| crystal | space group | system | method | remark | direction-averaged residual resistivity per atomic percent in the dilute limit [μΩ cm per at.%] |
|---|---|---|---|---|---|
| Al-Y compound Al3Y | P63/mmc | interstitial carbon adjacent to a missing aluminum atom | PBEsol + defect scattering theory | not checked against measurements; probably only metastable against splitting into two defects; another form has nearly the same energy | 33.6 |